Simulation summary

At the AM05 level, AlAu10InMn2 in #139 (spins alternating (101) planes) (remark: doubtful: it includes the strain energy of another functional's geometry) shows an energy relative to the ferromagnetic start of 54.32 meV per Mn atom.

According to BLYP, NaMnSi2O6 in C2/c (no spin) (remark: doubtful: it includes the strain energy of another functional's geometry) has an energy relative to the ferromagnetic start of 1656 meV per Mn atom.

According to vdW-DF-cx, MnBr3 in R-3 (no spin) (remark: doubtful: it includes the strain energy of another functional's geometry) has an energy relative to the ferromagnetic start of 1111 meV per Mn atom.

At the MS0 level, Br5IMg2Mn in #8 (no spin) (remark: doubtful: it includes the strain energy of another functional's geometry) shows an energy relative to the ferromagnetic start of 2326 meV per Mn atom.

At the HSE level, As4La2MnPt3 in #115 (no spin) (remark: doubtful: it includes the strain energy of another functional's geometry) shows an energy relative to the ferromagnetic start of 2699 meV per Mn atom.

At the r²SCAN level, HfMn2O8Te in #65 (no spin) (remark: doubtful: this method may have relaxed the cell to another structure than the given one) shows an energy relative to the ferromagnetic start of 2163 meV per Mn atom.

At the WC level, Mn2Pd3Al in P4mm (no spin) (remark: doubtful: it includes the strain energy of another functional's geometry) shows an energy relative to the ferromagnetic start of 618.8 meV per Mn atom.

According to GGA-PBEsol, Ba2MnO2SSeZn in #156 (no spin) has an energy relative to the ferromagnetic start of 1416 meV per Mn atom.

At the HSE12 level, GaMn2Nb in #225 (spins alternating (001) planes) (remark: doubtful) shows an energy relative to the ferromagnetic start of 525.4 meV per Mn atom.

According to SCAN, Cd3MnTe4 in #160 (no spin) (remark: doubtful: it includes the strain energy of another functional's geometry) has an energy relative to the ferromagnetic start of 3058 meV per Mn atom.

At the r²SCAN level, Ge4MnS5 in #79 (spins alternating (110) planes) (remark: doubtful: it includes the strain energy of another functional's geometry) shows an energy relative to the ferromagnetic start of 10.10 meV per Mn atom.

According to vdW-DF-C09, Mn3PdPt2 in #156 (spins alternating (11-20) planes) (remark: doubtful: it includes the strain energy of another functional's geometry) has an energy relative to the ferromagnetic start of -274.6 meV per Mn atom.

At the OFR2 level, MnPd8 in #139 (spins alternating (101) planes) (remark: doubtful: it includes the strain energy of another functional's geometry) shows an energy relative to the ferromagnetic start of -28.04 meV per Mn atom.

According to WC, As2Ba2MnO2Zn2 in #139 (no spin) (remark: doubtful: it includes the strain energy of another functional's geometry) has an energy relative to the ferromagnetic start of 1242 meV per Mn atom.

At the N12 level, Cd4MnS4Se in I-4 (spins alternating (101) planes) (remark: doubtful: it includes the strain energy of another functional's geometry) shows an energy relative to the ferromagnetic start of -5.40 meV per Mn atom.

At the revTPSS level, Mn3Pd5 in #123 (no spin) (remark: doubtful: it includes the strain energy of another functional's geometry) shows an energy relative to the ferromagnetic start of 1047 meV per Mn atom.

According to PBEsol+SOC, La3MnAlS7 in P63 (no spin) (remark: doubtful: it includes the strain energy of another functional's geometry) has an energy relative to the ferromagnetic start of 413.1 meV per Mn atom.

At the LDA level, Mn2Ag2AsS6 in C2/m (no spin) (remark: doubtful: it includes the strain energy of another functional's geometry) shows an energy relative to the ferromagnetic start of 100.8 meV per Mn atom.

According to HSE, Sc4WMn5 in P4/mmm (no spin) (remark: doubtful: it includes the strain energy of another functional's geometry) has an energy relative to the ferromagnetic start of 1204 meV per Mn atom.

At the mBEEF level, MnN3Sr3 in #176 (no spin) (remark: doubtful: it includes the strain energy of another functional's geometry) shows an energy relative to the ferromagnetic start of 425.7 meV per Mn atom.

At the rMS-RPBEl level, Cl6Mg2Mn in #12 (spins alternating (001) planes) (remark: doubtful: it includes the strain energy of another functional's geometry) shows an energy relative to the ferromagnetic start of -0.56 meV per Mn atom.

At the r²SCAN level, Nb2MnSe4 in C2/m (spins alternating (001) planes) (remark: doubtful: it includes the strain energy of another functional's geometry) shows an energy relative to the ferromagnetic start of -3.31 meV per Mn atom.

According to r²SCAN, MnW5 in #65 (spins alternating (110) planes) (remark: doubtful: it includes the strain energy of another functional's geometry) has an energy relative to the ferromagnetic start of 99.41 meV per Mn atom.

According to r²SCAN, C2Ga2Mn3Nb in #156 (no spin) (remark: doubtful: it includes the strain energy of another functional's geometry) has an energy relative to the ferromagnetic start of 521.3 meV per Mn atom.